Simulation summary

compound  space group  case  functional  remark  result
a free-standing (101) film of 3 cation layers cut from monoclinic (P21/c) Hf0.5Zr0.5O2  -  Hf and Zr in alternate planes, bare  r2SCAN+rVV10  not checked against measurements; the film left that phase as it relaxed, and what it became depends on the search  slab energy in excess of the bulk crystal divided by the total area of both surfaces 1.506 J/m^2; energy with respect to the bulk monoclinic (P21/c) phase 1289.5 meV per cation; absolute vacuum-level difference between the two surfaces 0.06 eV
alpha-quartz SiO2  P3221  Hg on Si's site, net spin 1 μB at charge +1 and 0 μB at charge 0  DFT (r2SCAN)  it has rearranged away from the named sites; the same atoms are lower as another defect; such energies were too low in their lab check  E_em for electron capture at q = +1 (vertical, if radiative) 5.68 eV; vertical absorption energy for exciting a valence band electron to the defect at charge +1 0.93 eV
reaction Ru(EtCp)* → Ru(cyclo[C(CH2CH3)CCHCHCH])* + H* on Ru(10-15)  -  -  rev-vdW-DF2  this method puts whole depositions too far uphill  energy of reaction with all species adsorbed separately 0.14 eV
bare NiAl(110)  -  F atom (bonded to Al of the surface) of adsorbed atomic F, coverage 1.08 per nm²  r2SCAN ΔSCF on r2SCAN+rVV10 geometries  its lab check passed, but had no case like this  fluorine 1s electron binding energy below the Fermi level after calibration against a single experimental peak 683.21 eV
one Ca atom on free-standing monolayer h-BN with a four-atom hole (one B and its three neighbours)  -  -  RPBE on r2SCAN+rVV10 geometries  not checked against measurements; leaving the opening costs more  activation energy for penetration of the sheet from the site where it lands 0.55 eV
Rh self-diffusion along the coincidence interface of Rh(111) with Ta-terminated WC-type TaN(0001)  -  matched at 16:13 surface cells, rotated by 13.9°, TaN strained by 1.5% and 1.5%  DFT-PBEsol  the same calculation in r2SCAN missed its lab check; an idealized interface  E_m of the Rh vacancy along [1̄01] 1.59 eV; E_m of the Rh vacancy along [12̄1] 1.59 eV; E_m(Rh_i) along [1̄01], self-interstitial 1.25 eV; E_m(Rh_i) along [12̄1], self-interstitial 1.25 eV
Σ51 (1 1 10)[1-10] symmetric tilt grain boundary in bcc Nb  -  -  PBEsol + Landauer transport  the same calculation in r2SCAN missed its lab check  Sharvin-corrected specific resistance 0.523 fΩ m²; mean electron reflection probability 50.5 %; G/A (Landauer) 0.9658 ×10¹⁵ S/m²
InGaZnO4  P2/m  N on O's site next to Si on Ga's site, Ga and Zn ordered in rows, charge +1, spin 1/2, on the O site with 2 Ga and 2 Zn at a mean 2.03 Å, about C1 symmetry, nucleus: Si with 3 O at 1.64 to 1.69 Å and 1 N at 1.76 Å, part of the defect, 1.76 Å from the atom with the most spin  hybrid DFT (HSE06)  the isotropic part lacks core polarization  ²⁹Si isotropic hyperfine coupling constant 35.2 MHz; ²⁹Si anisotropic HFCC A_aniso (A∥ = A_iso + 2A_aniso) -0.53 MHz